DFT results

crystal & system & functional & remark & result \\
\hline
t-phase HfO₂ (P42/nmc) with 6.25% Mg (cation-site basis) and 3.12% compensating O vacancies (O-site basis) & in-plane lattice fixed to the polar phase's (001) plane at -2% biaxial strain, most stable orientation of this phase, one Hf₃₀Mg₂O₆₂ special quasirandom structure & r2SCAN+rVV10 & this method missed its lab check; the tetragonal cell is distorted, and is tetragonal only on average & energy relative to the polar Pca21 film 3.6 meV per formula unit \\
the reaction SiH3Cl* → SiH2Cl* + H* on Si-terminated CoSi2(111) precovered with 2.7 Me-amd per nm² & 1.49 nm² cell, Me-amd: N,N'-dimethylacetamidinate & harmonic transition-state theory on rev-vdW-DF2 & this method missed its lab check on clean surfaces' barriers; the layer has a lower arrangement that the search missed; DFT didn't follow the whole path & log10 of the forward rate constant in s⁻¹ (200 °C) 9.5; log10 of the forward rate constant in s⁻¹ (300 °C) 10.0; log10 of the forward rate constant in s⁻¹ (400 °C) 10.3 \\
CH₃CC* dissociating to CH₂CC* + H* on Al/Cu-terminated η2-CuAl(001) (b < c < a) & - & harmonic transition-state theory on optB88-vdW//rev-vdW-DF2 & the same calculation in rev-vdW-DF2 missed its lab check on barriers & log10 of the forward rate constant in s⁻¹ (200 °C) -2.2; log10 of the forward rate constant in s⁻¹ (300 °C) 0.1; log10 of the forward rate constant in s⁻¹ (400 °C) 1.7; log10 of the backward rate constant in s⁻¹ (300 °C, per site at unit coverages) 0.8 \\
m-Hf₀.₅Zr₀.₅O₂ (110) slab in vacuum (P21/c, 8 cation layers) & alternating Hf/Zr layers, 1 × (3 O → 2 N) substitution per face per 38 Å² cell & r2SCAN+rVV10 & not checked against measurements; the k-mesh can miss a band edge & ionisation energy (face with the higher vacuum level) 5.18 eV; ionisation energy (face with the lower vacuum level) 4.87 eV; electron affinity (face with the higher vacuum level) 2.12 eV; electron affinity (face with the lower vacuum level) 1.81 eV; computed band gap (counting any surface states) 3.06 eV \\
bare Rh(100) following chlorine adsorption, 7.0 × 10¹⁴ cm⁻² Cl added & A = 1.15 nm² per surface cell & r2SCAN+rVV10 & its electronic state is in doubt; r2SCAN+rVV10's magnetism here may be an artefact & number of broken back bonds in the cell 0 \\
a 2-atom Bi cluster on bare GaAs(110) & lowest heaped or upright form & r2SCAN+rVV10 & - & shortest Bi-Bi distance within the cluster 2.94 Å; shortest distance to a surface As atom 2.82 Å; net Bader charge on the cluster 0.12 e; net Hirshfeld spin moment on the cluster 1.8 μB; adhesion energy against the free cluster frozen in this shape (positive if bound) 1.22 eV \\
a-In–Ga–Zn–O with cation ratio In:Ga:Zn = 3:2:1 & Ga atom (bonded to 4 O; 3.14 Å from the defect) at interstitial H (charge -1; as a hydroxyl; nearest metals Zn at 2.2 Å, Zn at 2.4 Å, Zn at 2.5 Å, In at 3.0 Å and In at 3.1 Å) & r2SCAN & not checked against measurements; a learned potential made the glass; the structure isn't a minimum in HSE06; it may ionize in a larger cell; metals trap two of the electrons, and in HSE06 such forms are almost never as stable as charge +1; without the cell's charged background, about 0.2 eV higher per unit of positive charge; with the core hole its sign may differ & initial-state Ga 1s binding-energy shift (relative to its element's mean in the defect-free film) -0.18 eV; initial-state Ga 1s binding-energy shift (relative to the same atom without the defect) -0.16 eV \\
monoclinic zirconium(IV) oxide & Ir_Zr, spin state with total moment 1 μB for defect charge 0 and 0 μB for defect charge -1 & r2SCAN & - & mass-weighted displacement ΔQ between the charge states (0/-1) 1.70 amu^½ Å; largest displacement of an atom between the charge states (0/-1) 0.12 Å \\